Calculated properties

Compound; Symmetry; System; Method; Remark; Result
an extra Pt atom in amorphous Ru50Ta50; -; relaxed from the largest voids, mean over sites; DFT (r2SCAN); a learned potential made the glass; "Bader partial charge of platinum at the transition state of the lowest-activation-energy hop -1.28 e; VB(Pt) at the TS of the lowest-Ea hop 20.2 Å^3; magnetic moment of Pt at the saddle point of the lowest-barrier hop 0 μB; minimum Pt–neighbour separation at the saddle point of the most facile hop 2.50 Å"
rhenium; P6_3/mmc; Pt diffusion by exchange with a vacancy, substituting for Re, as a complex with a vacant Re site; DFT (r2SCAN); -; "QTAIM charge of Pt in the ground-state configuration -0.88 e; local magnetic moment on Pt in the most stable configuration 0 μB; relaxation volume in the lowest-energy state -4.9 Å^3; d_min(Pt-Re) in the lowest-energy configuration 2.73 Å"
uncovered (111) face of platinum; -; "surface Pt atom (bonded to H and 9 Pt, and to Si of the adsorbate; 0.2 Å above the adsorbate-free surface's top heavy atom) beside reacted SiH(NMe2)3 (split into C6H18N3Si (on Pt) and H (on Pt)), adsorbed at a surface density of 0.94 × 10¹⁴ per cm²"; r2SCAN on r2SCAN+rVV10 geometries; other products may be lower; "Bader effective charge of platinum in the ground state -0.57 e; q_Bader(Pt) with the core hole (hole charge included) -0.43 e"
tantalum mononitride; P-6m2; Pt diffusion by exchange with a vacancy, substituting for N, as a complex with a vacant N site; DFT (r2SCAN); -; "net Bader charge of the Pt atom in the transition state -1.11 e; transition-state platinum magnetic moment 0 μB; transition-state relaxation volume 20.6 Å^3; nearest platinum-nitrogen distance at the transition state 2.09 Å; nearest platinum-tantalum distance at the transition state 2.34 Å"
one Pt atom dissolved in the fluorosilicate dielectric (SiOF) with 7% F; -; charge q = 0, average of all cells; DFT (r2SCAN); the glass is a bond-switching model; "Bader charge of platinum (Pt) at the beginning of the diffusion hop -0.18 e; N↑ − N↓ in the initial state of migration 0.0 μB; NN distance of Pt (initial state, IS, of the migration path) 1.96 Å; deformation energy of the glass, initial site of the hop 4.28 eV"
Pt on Ta's site in amorphous Ru37Ta37N26; -; mean over sites; DFT (r2SCAN); a learned potential made the glass; "Bader charge on the Pt atom -0.47 e; atoms-in-molecules (AIM) volume of Pt 19.2 Å^3; Pt magmom 0 μB; distance from Pt to its nearest neighbor 2.23 Å"
iridium monosilicide; Pnma; Pt_i diffusion, lattice parameters b < a < c; DFT (r2SCAN); -; "net Bader charge of the Pt atom in the transition state -1.12 e; transition-state platinum magnetic moment 0 μB; transition-state relaxation volume 18.4 Å^3; nearest platinum-silicon distance at the transition state 2.24 Å; nearest platinum-iridium distance at the transition state 2.58 Å"
tungsten mononitride; Pm-3m; Pt_i diffusion; DFT (r2SCAN); -; "QTAIM charge of Pt in the ground-state configuration 0.39 e; local magnetic moment on Pt in the most stable configuration 0 μB; relaxation volume in the lowest-energy state 8.6 Å^3; d_min(Pt-N) in the lowest-energy configuration 2.05 Å"
divanadium nitride; P-31m; Pt replacing vanadium; DFT (r2SCAN); -; "Bader charge on Pt -0.75 e; μ(Pt) 0 μB; trace of the relaxation volume tensor 4.9 Å^3; minimum Pt-N distance 2.10 Å; minimum Pt-V distance 2.62 Å"
amorphous HfO2 between Pt(111) electrodes; -; "Pt atom (bonded to 1 N at 1.96 Å, 7 Pt at 2.71 to 2.83 Å and 1 Hf at 3.50 Å; bonded to the added N; in the electrode's outer plane) at interstitial N (0.9 Å outside the electrode's outer plane) in a stack"; DFT (r2SCAN); "one small model of the interface; the stack has a lower, rebuilt form"; Bader atomic charge QB(Pt) in the electronic ground state 0.18 e
amorphous HfO2 with one added Pt atom; -; in the +1 charge state, mean over the most stable site of each cell; DFT (r2SCAN); a learned potential made the glass; "Bader charge on the Pt atom 0.38 e; total magnetic moment 1 μB"